Simulation summary

| Formula | System | Theory | Remark | Result |
|---|---|---|---|---|
| 7 at.% F-doped silica glass (SiOF) modeled as Si₃₆F₈O₆₈ | reaction Si-F + H2S → Si-SH + HF of one molecule with one Si-F bond, at one 1.58 Å bond picked for a low transition state and for a low product, with the attacked Si bonded to 1 F and 3 O, and the leaving F to 1 Si | r2SCAN+rVV10 | this method missed its lab check on reaction energies; the glass is a bond-switching model | Gibbs energy of reaction Δ_rG (25 °C, by-product as a free gas, all partial pressures 1 bar) 0.86 eV; Gibbs energy of reaction Δ_rG (400 °C, by-product as a free gas, all partial pressures 1 bar) 0.87 eV; Gibbs energy of reaction Δ_rG (900 °C, by-product as a free gas, all partial pressures 1 bar) 0.87 eV |
| Zr₂Al₂O₇ glass | reaction Zr-O + HBr → Zr-Br + H-O of one molecule with one Zr-O bond, for one 2.03 Å bond chosen for a low-energy transition state, attacked Zr bonded to 7 O, leaving O bonded to 1 Al and 2 Zr at 104° and 129° to that bond | r2SCAN+rVV10 | this method missed its lab check on reaction energies; a learned potential made the glass; other bonds change too; the search is unsure in glasses with a metal; the molecule falls apart with no barrier; the attacked bond doesn't fully break | reaction Gibbs energy at 25 °C and 1 bar partial pressure of each gas 1.03 eV; reaction Gibbs energy at 400 °C and 1 bar partial pressure of each gas 1.67 eV; reaction Gibbs energy at 900 °C and 1 bar partial pressure of each gas 2.52 eV |
| GeS₂ glass | reaction Ge-S + H2 → Ge-H + H-S of one molecule with one Ge-S bond, a single typical 2.26 Å bond between the attacked Ge (bound to 4 S) and the leaving S (bound to 2 Ge, bond angle 82°) | r2SCAN+rVV10 | this method missed its lab check on reaction energies; a learned potential made the glass | reaction Gibbs energy at 25 °C and 1 bar partial pressure of each gas 0.77 eV; reaction Gibbs energy at 400 °C and 1 bar partial pressure of each gas 1.22 eV; reaction Gibbs energy at 900 °C and 1 bar partial pressure of each gas 1.81 eV |
| HfO₂ glass | reaction Hf-O + H2S → Hf-SH + H-O of one molecule with one Hf-O bond, reaction at one typical 2.28 Å bond, where the attacked Hf has 8 O ligands and the departing O binds 4 Hf at 90°, 97° and 100° to that bond | r2SCAN+rVV10 | this method missed its lab check on reaction energies; a learned potential made the glass; other bonds change too; the search is unsure in glasses with a metal; the molecule falls apart with no barrier; includes a lasting rearrangement of the glass | reaction Gibbs energy at 25 °C and 1 bar partial pressure of each gas 5.06 eV; reaction Gibbs energy at 400 °C and 1 bar partial pressure of each gas 5.78 eV; reaction Gibbs energy at 900 °C and 1 bar partial pressure of each gas 6.70 eV |
| SnO₂ glass | reaction Sn-O + H2O → Sn-OH + H-O of one molecule with one Sn-O bond, for one 1.97 Å Sn–O bond selected for low product energy, attacked Sn coordinated by 5 O, leaving O by 2 Sn, Sn–O–Sn angle 142° | r2SCAN+rVV10 | this method missed its lab check on reaction energies; a learned potential made the glass; other bonds change too; the search is unsure in glasses with a metal; the attacked bond doesn't fully break | reaction Gibbs energy at 25 °C and 1 bar partial pressure of each gas -1.05 eV; reaction Gibbs energy at 400 °C and 1 bar partial pressure of each gas -0.36 eV; reaction Gibbs energy at 900 °C and 1 bar partial pressure of each gas 0.52 eV |
| amorphous La2O3 | reaction La-O + NH3 → La-NH2 + H-O of one molecule with one La-O bond, at one 3.6 Å bond picked for a low transition state and for a low product, with the attacked La bonded to 6 O, and the leaving O to 4 La at angles of 75°, 89°, 133° and 148° to the bond | r2SCAN+rVV10 | this method missed its lab check on reaction energies; a learned potential made the glass; other bonds change too; the search is unsure in glasses with a metal; the molecule falls apart with no barrier; the attacked bond doesn't fully break; counted from a lower form of the glass | reaction Gibbs energy at 25 °C and 1 bar partial pressure of each gas -0.42 eV; reaction Gibbs energy at 400 °C and 1 bar partial pressure of each gas 0.21 eV; reaction Gibbs energy at 900 °C and 1 bar partial pressure of each gas 0.99 eV |
| SrTiO₃ glass | reaction Sr-O + H2 → Sr-H + H-O of one molecule with one Sr-O bond, single typical site, bond length 2.36 Å, first shell of target Sr: 8 O, of leaving O: 1 Ti and 3 Sr, angles to the bond at O: 102°, 110°, 118° | r2SCAN+rVV10 | this method missed its lab check on reaction energies; a learned potential made the glass; other bonds change too; the search is unsure in glasses with a metal; reducing the cations instead may be far more favourable; the attacked bond doesn't fully break | reaction Gibbs energy at 25 °C and 1 bar partial pressure of each gas 1.90 eV; reaction Gibbs energy at 400 °C and 1 bar partial pressure of each gas 2.39 eV; reaction Gibbs energy at 900 °C and 1 bar partial pressure of each gas 3.04 eV |
| non-crystalline SiBCN with 8 atom % H (represented by Si₂₈B₂₄N₅₄C₈H₁₀) | reaction B-C + CH3OH → B-OCH3 + H-C of one molecule with one B-C bond, single typical site: bond length 1.55 Å, B under attack with 2 N and 1 C neighbors, departing C with 2 B and 2 Si neighbors at 99°, 111° and 118° to the bond | r2SCAN+rVV10 | this method missed its lab check on reaction energies; the glass is a bond-switching model; this glass's gap and easiest reactions may be those of defects | reaction Gibbs energy at 25 °C and 1 bar partial pressure of each gas 0.58 eV; reaction Gibbs energy at 400 °C and 1 bar partial pressure of each gas 1.30 eV; reaction Gibbs energy at 900 °C and 1 bar partial pressure of each gas 2.22 eV |